Crystal; Symmetry; System; Theory; Result
Ge3S2Se2Sn; Pm; -; DFT-PBEsol; "lattice constant a 4.076 Å; lattice constant b 7.777 Å; lattice constant c 5.603 Å; density 5.227 g/cm³; mean distance to the nearest neighbour 2.595 Å; β of the conventional cell 92.00 °"
NiSi4Ti; R-3m; Al at the Si position (7-fold site), 1 in 16; DFT-PBEsol; "lattice constant a 3.651 Å; lattice constant c 22.73 Å; mean distance from the doped site to its 7 nearest neighbours 2.535 Å; change in volume per atom 0.859 %"